DFT results

Within HSE06 on r2SCAN geometries, chlorine-doped c-SrTiO$_{3}$ (Pm-3m) (Cl on 2.08% of O sites, 1.0×10²¹ Cl atoms per cm³) (periodically repeated neutral dopants, lattice constants fixed at the undoped r2SCAN values, no SOC) (remark: this method missed its lab check; forms that distort the whole host were lower) is found to have a computed bandgap shift upon doping, measured between the host-like band edges of 0.078 eV.